Bi2OSF2 (space group Pmc21)
functional: PBEsol
remark: without LO-TO splitting
highest Γ-point phonon frequency: 480 1/cm

Ga3N2P(11-20) surface (space group P3m1), 6.8 Å film
functional: SevenNet-0 (machine-learned potential)
surface formation energy: 0.42 J m-2